DFT results

DFT-r2SCAN run on B4CeRe in Pbam finished: elastic stiffness C11 = 512 GPa, elastic stiffness C12 = 90.7 GPa, elastic stiffness C13 = 122 GPa, elastic stiffness C22 = 513 GPa, elastic stiffness C23 = 125 GPa, elastic stiffness C33 = 468 GPa
DFT-r2SCAN run on Y6C2TeS3 in C2/m finished: elastic stiffness C11 = 148 GPa, elastic stiffness C12 = 39.6 GPa, elastic stiffness C13 = 59.5 GPa, elastic stiffness C22 = 183 GPa, elastic stiffness C23 = 61.9 GPa, elastic stiffness C33 = 152 GPa
DFT-r2SCAN run on Rh3Sb4Sr2 in Fmmm finished: elastic stiffness C11 = 111 GPa, elastic stiffness C12 = 31.5 GPa, elastic stiffness C13 = 16.6 GPa, elastic stiffness C22 = 104 GPa, elastic stiffness C23 = 31.2 GPa, elastic stiffness C33 = 68.6 GPa
DFT-r2SCAN run on ordered In0.8Ga0.2 in P-1 finished: elastic stiffness C24 = -4.3 GPa, elastic stiffness C25 = -1.7 GPa, elastic stiffness C26 = 1.8 GPa, elastic stiffness C34 = -2.4 GPa, elastic stiffness C35 = 0.9 GPa, elastic stiffness C36 = -1.6 GPa
DFT-r2SCAN run on B6Ba7O18Rh in R-3 finished: elastic stiffness C15 = 1.8 GPa
DFT-r2SCAN run on AlCaMg6 in Amm2 (remark: elastically unstable) finished: elastic stiffness C11 = 69.0 GPa, elastic stiffness C12 = 15.4 GPa, elastic stiffness C13 = 25.9 GPa, elastic stiffness C22 = 74.1 GPa, elastic stiffness C23 = 31.4 GPa, elastic stiffness C33 = 51.2 GPa
DFT-r2SCAN run on Hf4InGaC2 in P-6m2 finished: elastic stiffness C11 = 305 GPa, elastic stiffness C12 = 71.5 GPa, elastic stiffness C13 = 70.8 GPa, elastic stiffness C33 = 267 GPa, elastic stiffness C44 = 95.9 GPa
DFT-r2SCAN run on Ag4Ga5In2 in Immm (remark: elastically unstable) finished: elastic stiffness C44 = 16.0 GPa, elastic stiffness C55 = 1.9 GPa, elastic stiffness C66 = -8.8 GPa
DFT-r2SCAN run on Nb5Ni4P4 in I4/m finished: elastic stiffness C11 = 365 GPa, elastic stiffness C12 = 155 GPa, elastic stiffness C13 = 157 GPa, elastic stiffness C33 = 379 GPa, elastic stiffness C44 = 133 GPa, elastic stiffness C66 = 116 GPa
DFT-r2SCAN run on CoMn4V3 in P4/mmm finished: elastic stiffness C11 = 234 GPa, elastic stiffness C12 = 54.5 GPa, elastic stiffness C13 = 52.5 GPa, elastic stiffness C33 = 242 GPa, elastic stiffness C44 = 86.2 GPa, elastic stiffness C66 = 93.1 GPa
r²SCAN+rVV10 run on PTe4Y5 in I4/mmm finished: elastic stiffness C11 = 121 GPa, elastic stiffness C12 = 61.5 GPa, elastic stiffness C13 = 36.3 GPa, elastic stiffness C33 = 104 GPa, elastic stiffness C44 = 26.9 GPa, elastic stiffness C66 = 81.8 GPa
DFT-r2SCAN run on MgZrZn11 in C2/m finished: elastic stiffness C44 = 80.1 GPa, elastic stiffness C55 = 71.7 GPa, elastic stiffness C66 = 69.6 GPa, elastic stiffness C15 = -0.1 GPa, elastic stiffness C25 = -3.8 GPa, elastic stiffness C35 = 1.2 GPa
DFT-r2SCAN run on AlNi2Y6 in Immm finished: elastic stiffness C11 = 89.4 GPa, elastic stiffness C12 = 40.3 GPa, elastic stiffness C13 = 51.4 GPa, elastic stiffness C22 = 98.0 GPa, elastic stiffness C23 = 35.0 GPa, elastic stiffness C33 = 98.7 GPa
DFT-r2SCAN run on ErNi4P2 in P42/mnm finished: elastic stiffness C11 = 267 GPa, elastic stiffness C12 = 135 GPa, elastic stiffness C13 = 147 GPa, elastic stiffness C33 = 297 GPa, elastic stiffness C44 = 102 GPa, elastic stiffness C66 = 94.6 GPa
r²SCAN+rVV10 run on Se4TeV in C2/m finished: elastic stiffness C46 = -3.4 GPa
DFT-r2SCAN run on AuLi2Tl in F-43m finished: elastic stiffness C11 = 58.6 GPa, elastic stiffness C12 = 52.3 GPa, elastic stiffness C44 = 32.3 GPa